crystal & symmetry & functional & ΔE$_{mix}$ vs. Pm SnSi$_5$N$_8$ and Pm SnGe$_5$N$_8$ [meV atom⁻¹] \\
\hline
SnSiGe4N8 & Pm & HSEsol+SOC & 20.18 \\